Crystal; Space group; Case; Method; Result
Fe4Pt; No. 139; -; EAM (force field); min. optical phonon freq. at Γ (imag. as negative) 122.8 cm^-1
AlGaMgO4; No. 160; -; PBEsol; m_e* 0.30 m₀
TaNbO5; No. 25; -; MACE-MPA-0 (machine-learned potential); formation energy from the elements -2.88 eV atom⁻¹
Li4Fe3NiO8; No. 166; -1.2% biaxial strain in the (0001) plane; PET-OMat-S (machine-learned potential); cell volume per atom 9.1 Å3/atom